Calculated properties

Q: What does LDA+SOC give for MgSnSb2 [R3m]?
A: The energy of formation is -0.06 eV per atom.

Q: What does DFT (PBEsol) give for tetragonal TaBiBa2O6 [#87]?
A: The energy of formation is -2.74 eV per atom.

Task: estimate the PBE+D3(BJ) result for trigonal TaWS3Se [#156].
Answer: energy of formation -0.95 eV per atom

Task: estimate the PET-OMat-S (machine-learned potential) result for orthorhombic Ga2TaSc [#31].
Answer: energy of formation -0.35 eV per atom

Q: What does PET-OMat-S+D3(BJ) (machine-learned potential) give for MgB2Cl8 [P-3m1]?
A: The energy of formation is -1.27 eV per atom.

Task: estimate the DFT (PBEsol) result for hexagonal SnTlCd2Ti12 [#187].
Answer: energy of formation -0.10 eV per atom

Task: estimate the PET-OMat-S (machine-learned potential) result for ZrSiGe2 [P3m1].
Answer: energy of formation -0.10 eV per atom

Task: estimate the SCAN result for orthorhombic In7P5As2 [#44] (Imm2-ordered, unlike-pair fraction 48%) (remark: doubtful: it includes the strain energy of another functional's geometry).
Answer: energy of formation -0.33 eV per atom